DFT results

compound & space group & system & method & vdW-corrected r2SCAN ω$_{min}$ over optical modes at Γ and cell-doubling modes [cm^-1] \\
\hline
Rb$_{2}$AgI & No. 123 & element: Ag & r2SCAN+rVV10 & 15 \\
CsBaP & No. 129 & element: Ba & r2SCAN+rVV10 & -5 \\
NaBaP & No. 189 & element: Ba & r2SCAN+rVV10 & 47 \\
Ba$_{2}$PI & No. 166 & element: Ba & r2SCAN+rVV10 & 34 \\